Simulation summary

When an O atom (of a hydroxyl; neighbours Ga at 1.87 Å (which has 4 O), Zn at 2.09 Å (4 O), Zn at 2.09 Å (4 O); H at 1.000 Å; 1.0 Å from the defect) at interstitial H (charge +1; as a hydroxyl; nearest metals Ga at 2.5 Å, Zn at 2.5 Å, Zn at 2.5 Å, Zn at 2.6 Å and Ga at 3.0 Å) in amorphous InGaZnO4 (1 eV broadening, energy scale calibrated to ZnO's measured peak) is calculated with LAK with a full core hole on r2SCAN geometries (remark: not checked against measurements; a learned potential made the glass), the absorption cross-section at the only O K-edge peak is 1.71 Mb.
When an interstitial iridium atom in beta-Si3N4 (P6_3/m) (M_tot = 0 μ_B at q = -1, M_tot = 1 μ_B at q = -2) is calculated with HSE06 + one-dimensional multiphonon theory (remark: one charge is never the lowest (negative U); other routes probably dominate; such values missed their lab check badly, and real capture can be far faster), the σ_n(T = 300 K) for direct multiphonon capture of an electron at a defect of charge -1 is 5.8e-22 cm², the σ_n(T = 150 K) for direct multiphonon capture of an electron at a defect of charge -1 is 1.4e-24 cm², the σ_n(T = 450 K) for direct multiphonon capture of an electron at a defect of charge -1 is 6.3e-21 cm², the C_n (300 K, direct multiphonon capture, defect charge q = -1 before capture) is 8e-15 cm³/s and the E_a of the electron capture cross section around 300 K, defect initially in charge state -1 is 0.18 eV.